| Crystal | System | Functional | Remark | Harmonic wavenumber ν̃ of the highest-frequency guest mode (rigid membrane) [1/cm] | Guest harmonic frequency ω (mode 2 in descending order, sheet held rigid) [1/cm] | 3rd largest harmonic wavenumber from the guest-only partial Hessian (sheet fixed) [1/cm] | 4th highest harmonic vibrational frequency of the guest with the sheet fixed [1/cm] | Imaginary wavenumber of the unstable mode along the path with the membrane kept stationary [1/cm] |
|---|---|---|---|---|---|---|---|---|
| free-standing graphene sheet with a six-atom vacancy (one ring), N substituted at its 6 edge sites and one H2 molecule on top | translocation transition state | r2SCAN+rVV10 | the molecule can also react with the sheet | 4457 | 450 | 438 | 414 | 290 |